DFT results

Within r2SCAN+D4, triclinic HgAs2Br4 in P-1, triclinic is found to have a ⁷⁵As NQR frequency of 150.4 MHz.